DFT results

compound	symmetry	system	theory	remark	surface energy per unit area [J/m²]	measured
SnCdTe2	R-3m	(11-20) surface, 8.9 Å film	optB86b-vdW	doubtful: it includes the strain energy of another functional's geometry	0.42	-
InCsTe3(010)	P21/c	6.6 Å film	DFT (PBE)	doubtful: it includes the strain energy of another functional's geometry	0.05	-
Ni2B(101)	I4/mcm	4.9 Å film	DFT-LDA	doubtful: it includes the strain energy of another functional's geometry	3.12	-
Hf4CN3(11-20)	R-3m	6.4 Å film	r2SCAN meta-GGA	doubtful: it includes the strain energy of another functional's geometry	3.25	-
wurtzite BP(10-10)	-	8.3 Å film	DFT (PBE)	-	1.46	-
triclinic RuP4(001)	-	18.6 Å film	DFT-LDA	doubtful: it includes the strain energy of another functional's geometry	1.91	-
hcp Re	P63/mmc	(11-20) surface, 9.7 Å film	DFT-LDA	doubtful: it includes the strain energy of another functional's geometry	3.58	-
CuZnSe2	R3m	(11-20) surface, 3.9 Å film	r2SCAN meta-GGA	doubtful: it includes the strain energy of another functional's geometry	0.42	-
Cu3Au-type Pt3Mn(111)	-	8.9 Å film	r2SCAN meta-GGA	doubtful: it includes the strain energy of another functional's geometry	1.74	-
Hf3TiNb2N6	C2/m	(100) surface, 20.0 Å film	RPBE	doubtful: it includes the strain energy of another functional's geometry	1.13	-
Fe(111)	Fm-3m	11.8 Å film	PET-MAD-S 1.6 (machine-learned potential)	-	2.87	Fe (phase not stated): mean surface energy 2.08 J/m² (at the melting point)
Cd2SeTe	P3m1	(11-20) surface, 6.7 Å film	DFT (PBE)	doubtful: it includes the strain energy of another functional's geometry	0.19	-